Calculated properties

crystal & symmetry & system & theory & result \\
\hline
AlB2-type yttrium disilicide & - & uniaxial strain ε = -0.8% along [0001] & AM05 & density of states within about 0.2 eV of the Fermi level 0.578 states/eV per atom; mean Fermi velocity 7.028 10⁵ m/s \\
Ta2Se & #129 & +3% biaxial strain parallel to (001) & r2SCAN meta-GGA & density of states within about 0.2 eV of the Fermi level 0.503 states/eV per atom \\
NbCr2Si & #40 & cell parameters taken from Ta2NbSi & r2SCAN meta-GGA & density of states within about 0.2 eV of the Fermi level 0.640 states/eV per atom; spin polarisation near the Fermi level 23.32 %; largest spin moment on one atom 3.329 μB \\
ZrTi3Cu4 & #99 & cell parameters taken from ZrTi3Au4 & r2SCAN+rVV10 & density of states within about 0.2 eV of the Fermi level 0.656 states/eV per atom \\